Simulation summary

Calculations on Al₈C₂S₇O (Cm) with MACE-MPA-0+D3(BJ) (machine-learned potential) (remark: doubtful: the cell and its end members may not have kept one structure) yield a mixing energy relative to Al₄CO₄ and Al₄CS₄ in the Cmc21 structure of 72.15 meV/atom.